Calculated properties

r2SCAN predicts that K2NiSb2 in Cmcm, #63 has a net moment of 0.0 μB/atom.

r2SCAN+rVV10 gives Mg7Zn8AlOF31 in Cm, #8 a net moment of 0.0 μB/atom.

r2SCAN predicts that Zr6C5Sb2 in P-3m1, #164 has a net moment of 0.0 μB/atom.

r2SCAN predicts that Ru2MnIn in Fm-3m, #225 has a net moment of 0.0 μB/atom.

r2SCAN gives Ru2TaO6 in P4_2/mnm, #136 a net moment of 0.0 μB/atom.

r2SCAN predicts that K5AgP2 in P6_3/mmc, #194 has a net moment of 0.0 μB/atom.

r2SCAN gives Ba3InO in Pm-3m, #221 a net moment of 0.2 μB/atom.

r2SCAN+rVV10 gives KLi3TiO4 in I41/a a net moment of 0.0 μB/atom.